With r2SCAN+rVV10 with HSE06 band edges, we obtain for trigonal SiO<sub>2</sub>(10-10) on top of tetragonal AgInSe<sub>2</sub>(101) a valence offset (film less substrate) of -3.46 eV and a conduction offset (film less substrate) of 3.52 eV. Calculations on Pnnm RuP2(010) on R-3m SrZrN2(10-14) with r2SCAN+rVV10 with HSE06 band edges yield a valence offset (film less substrate) of -0.00492 eV and a conduction offset (film less substrate) of -0.106 eV.